DFT results

RPBE-D3//r²SCAN+rVV10 predicts that AlCl3 adsorbed on InP(100)-(2×2), ending in P dimers with one H each (coverage 0.72 per nm², intact) (remark: not checked against measurements; counts from the monomer, though the vapour can be largely dimers) has an adsorption energy, defined as E(adsorbate/surface) − E(surface) − E(free adsorbate) of -1.69 eV.
rev-vdW-DF2//r²SCAN+rVV10 gives atomic Cl adsorbed on fluorinated monoclinic HfO2(001), with 7.6 bridging F per nm² (surface coverage 0.95 /nm²) (remark: not checked against measurements; one of several forms of this termination; the surface is metastable, as it has a lower form) an adsorption energy, defined as E(adsorbate/surface) − E(surface) − E(free adsorbate) of -1.17 eV and an adsorption energy relative to ½ Cl₂ of 0.25 eV.